The reaction N-H* + Ru(cymene)(chd) → N-Ru(cymene)(chd·H)* (Ru(cymene)(chd) = (1,3-cyclohexadiene)(p-cymene)ruthenium) on AlN(0001) with 75% of the surface Al atoms bearing NH₂ and 25% bearing NH₃ (A = 1.00 nm², P = 10 Pa) was studied in transition-state theory on r²SCAN+rVV10 (remark: this method missed its lab check on sticking probabilities; a higher saddle may lie on the way; a lower path may exist; crowded by its periodic images; includes a surface proton's move; the polar slab has an unscreened field), where its log10 of the reverse rate constant in s⁻¹ (250 °C) equals 5.7.

Within transition-state theory on HSE06-D3(BJ)//r²SCAN+rVV10, the reaction NH2* + aniline → NHPh* + NH3 on a-Si₃N₄ with 4.3 NH₂/nm² and 4.3 NH/nm² (A = 1.16 nm², P = 10 Pa) (remark: r2SCAN+rVV10 missed its lab check on sticking probabilities; its edge-sharing tetrahedra may be unusually reactive; one patch of a glass that a learned potential made; the slab has a lower form; with estimated vibrations) is found to have a log10 of the reverse rate constant in s⁻¹ (250 °C) of -3.8 and a log10 of the reaction probability per collision (250 °C) of -14.3.

Within transition-state theory on optB88-vdW//r²SCAN+rVV10, the reaction Hf(OtBu)4 → C16H35HfO4* + H* (by C-H scission; Hf(OtBu)4 = tetrakis(tert-butoxo)hafnium) at a full inhibitor layer of ethanol (bound by EtOH → C2H5O* + ½ H2; 6.7 per nm²) on clean (110) surface of tungsten (A = 1.48 nm², P = 10 Pa) (remark: not checked against measurements; a product has no bond to the surface, and might desorb; an unconfirmed saddle; with estimated vibrations) is found to have a log10 of the reverse rate constant in s⁻¹ (250 °C) of 6.2.

Within transition-state theory on optB88-vdW//r²SCAN+rVV10, the reaction O-H* + SiCl4 → O-SiCl3* + HCl on amorphous Al₂O₃ with 7.2×10¹⁴ OH/cm² (A = 1.11 nm², P = 10 Pa) (remark: r2SCAN+rVV10 missed its lab check on sticking probabilities; a higher saddle may lie on the way; one patch of a glass that a learned potential made; other bonds change too; the slab has a lower form) is found to have a log10 of the reverse rate constant in s⁻¹ (250 °C) of 2.6 and a log10 of the reaction probability per collision (250 °C) of 0.0.

Within transition-state theory on rev-vdW-DF2//r²SCAN+rVV10, the reaction OH* + phenol → OPh* + H2O on amorphous SiO₂ with 4.1×10¹⁴ OH/cm² (A = 1.45 nm², P = 10 Pa) (remark: this method missed its lab check on sticking probabilities; one patch of a glass that a learned potential made; the slab has a lower form) is found to have a log10 of the reverse rate constant in s⁻¹ (250 °C) of 3.7 and a log10 of the reaction probability per collision (250 °C) of -8.5.

Within transition-state theory on optB88-vdW//r²SCAN+rVV10, the reaction [C4H9S]* + MoCl5 → Cl* + [C4H9S]MoCl4 at a full inhibitor layer of butanethiol (bound by BuSH + OH* → C4H9S* + H2O; 3.3 per nm²) on amorphous HfO₂ with 6.7×10¹⁴ OH/cm² (A = 1.19 nm², P = 10 Pa) (remark: not checked against measurements; an unconfirmed saddle; in the adsorbed product the ligand only bridges to the surface; one patch of a glass that a learned potential made; with estimated vibrations) is found to have a log10 of the reverse rate constant in s⁻¹ (400 °C) of 8.4.

Within transition-state theory on r²SCAN+rVV10, the reaction MoCl5 → MoCl4* + Cl* on Ru(0001), with a full layer of H in fcc hollows (1.01 nm² cell, gas at 10 Pa) (remark: this method missed its lab check on sticking probabilities; another reaction may be faster) is found to have a log10 of the reverse rate constant in s⁻¹ (250 °C) of 4.7.

Within transition-state theory on rev-vdW-DF2//r²SCAN+rVV10, the reaction MoOF4 → MoOF3* + F* at a full inhibitor layer of aniline (bound by aniline → C6H6N* + ½ H2; 2.6 per nm²) on clean (110) surface of molybdenum (A = 1.54 nm², P = 10 Pa) (remark: not checked against measurements; each molecule is taken to wait as the bound ion; the inhibitors move aside, over an unknown barrier; the top may be a constrained point on the way into the layer; with estimated vibrations) is found to have a log10 of the reverse rate constant in s⁻¹ (400 °C) of 5.7.

Within transition-state theory on optB88-vdW//r²SCAN+rVV10, the reaction [C4H9S]* + Hf(MeCp)2Me(OMe) → Me* + [C4H9S]Hf(MeCp)2(OMe)* (Hf(MeCp)2Me(OMe) = methoxo(methyl)bis(methylcyclopentadienyl)hafnium) at a full inhibitor layer of butanethiol (bound by BuSH → C4H9S* + ½ H2; 6.1 per nm²) on clean (111) surface of copper (A = 1.48 nm², P = 10 Pa) (remark: not checked against measurements; a higher saddle may lie on the way; a product has no bond to the surface, and might desorb; a surface atom is drawn up, over an unknown barrier; an inhibitor lifts off the surface, over an unknown barrier; from a constrained structure, not a true saddle; includes a rearrangement of the surface; the top may be a constrained point on the way into the layer; with estimated vibrations) is found to have a log10 of the reverse rate constant in s⁻¹ (250 °C) of 4.4.

Within transition-state theory on optB88-vdW//r²SCAN+rVV10, the reaction [C6H6N]* + MoCl5 → Cl* + [C6H6N]MoCl4 at a full inhibitor layer of aniline (bound by aniline + OH* → C6H6N* + H2O; 2.7 per nm²), less one molecule per cell, on amorphous TiO2 with 4.1 OH per nm² (1.46 nm² cell, gas at 10 Pa) (remark: not checked against measurements; from a constrained structure, not a true saddle; in the adsorbed product the ligand only bridges to the surface; one patch of a glass that a learned potential made; the products lie above the transition state; with estimated vibrations) is found to have a log10 of the reverse rate constant in s⁻¹ (400 °C) of 12.2.

The reaction RuCp2 → C10H9Ru* + H* (by C-H scission, with further changes of bonds; RuCp2 = bis(cyclopentadienyl)ruthenium) on clean C54-TiSi₂(001) surface (A = 1.57 nm², P = 10 Pa) was studied in transition-state theory on rev-vdW-DF2//r²SCAN+rVV10 (remark: this method missed its lab check on sticking probabilities; a higher saddle may lie on the way; other bonds change too; the slab has a lower form), where its log10 of the reverse rate constant in s⁻¹ (250 °C) equals 3.5 and its log10 of the reaction probability per collision (250 °C) equals 0.0.

Within transition-state theory on r²SCAN+rVV10, the reaction [C2H5S]* + Ru(tmm)(CO)3 → [C2H5S]Ru(tmm)(CO)2* + CO (Ru(tmm)(CO)3 = tricarbonyl(trimethylenemethane)ruthenium) at a full inhibitor layer of ethanethiol (bound by EtSH → C2H5S* + ½ H2; 5.0 per nm²) on bare (100) face of TiN (A = 1.78 nm², P = 10 Pa) (remark: not checked against measurements; an unconfirmed saddle; other bonds change too; with estimated vibrations) is found to have a log10 of the reverse rate constant in s⁻¹ (250 °C) of 5.9 and a log10 of the reaction probability per collision (250 °C) of -22.9.

Within transition-state theory on r²SCAN+rVV10, the reaction Ru(EtCp)* + H2 → RuH(EtCp)* + H* (with that H on an atom that held the fragment) on a-Ta₂O₅ (4.7 OH/nm²) after the reaction O-H* + Ru(EtCp)2 → O-Ru(EtCp)* + EtCpH (A = 1.27 nm², P = 10 Pa) (remark: not checked against measurements; one patch of a glass that a learned potential made; the slab has a lower form) is found to have a log10 of the reverse rate constant in s⁻¹ (250 °C) of 8.4.

Within transition-state theory on rev-vdW-DF2//r²SCAN+rVV10, the reaction O-H* + Hf(NMe2)4 → O-Hf(NMe2)3* + HNMe2 (Hf(NMe2)4 = tetrakis(dimethylamido)hafnium) at a full inhibitor layer of aniline (bound by aniline + OH* → C6H6N* + H2O; 3.6 per nm²) on native cobalt oxide, modelled as wurtzite CoO(0001) with 5.7 bridging OH/nm² (A = 1.40 nm², P = 10 Pa) (remark: not checked against measurements; a product has no bond to the surface, and might desorb; a surface atom is drawn up, over an unknown barrier; this method nearly closes the oxide's gap; with estimated vibrations) is found to have a log10 of the reverse rate constant in s⁻¹ (250 °C) of 2.8.

The reaction O-H* + Hf(NMe2)4 → O-Hf(NMe2)3* + HNMe2 (Hf(NMe2)4 = tetrakis(dimethylamido)hafnium) at a full inhibitor layer of ethanol (bound by EtOH + OH* → C2H5O* + H2O; 3.4 per nm²), less one molecule per cell, on a-MoO₃ surface (4.1 OH nm⁻²) representing the native oxide of molybdenum (A = 1.46 nm², P = 10 Pa) was studied in transition-state theory on rev-vdW-DF2//r²SCAN+rVV10 (remark: not checked against measurements; a structure isn't fully relaxed; from a constrained structure, not a true saddle; may be too low, as electrons probably enter the slab's coarsely sampled conduction band; one patch of a glass that a learned potential made; the true top may be higher; with estimated vibrations), where its log10 of the reverse rate constant in s⁻¹ (250 °C) equals 4.7 and its log10 of the reaction probability per collision (250 °C) equals 0.0.